First-principles data

Crystal; Theory; Remark; Result
Co(0001) on Li2SiO3(100) (lithium metasilicate structure); r2SCAN+rVV10; this method failed a lab check: a work of adhesion's change between two substrates; "interfacial cleavage energy 0.55 J m-2; adhesion energy W_ad (capped at twice the metal's surface energy) 0.55 J m-2; Young contact angle θ_Y 142 °"
junction between InGaP (37.5% In) and GaAsP (81.25% P) on a (001) GaAs substrate; HSE06 + SOC; -; "electron barrier from the first layer into the second layer -0.112 eV; hole barrier from the first layer into the second layer -0.206 eV; theoretical band gap E_g of the first layer 1.951 eV; theoretical band gap E_g of the second layer 1.633 eV"